Computed values

r²SCAN run on TlRbI2(10-10) surface in R-3m, 4.3 Å slab finished: EA = 3.5 eV
HSE06 run on HfCu2S3(010) surface in P21/m, 5.5 Å slab finished: EA = 4.5 eV
HSE06 run on CrCu2Na2Te4(010) surface in C2/m, 5.9 Å slab (remark: doubtful) finished: EA = 4.6 eV
rev-vdW-DF2 run on AgH3NBr in P21/m, (010) surface, 5.9 Å film finished: EA = 2.8 eV